Simulation summary

YTe [P6$_{3}$/mmc], (11-20) facet, 10.6 Å thick film
functional: PBE
work function: 3.04 eV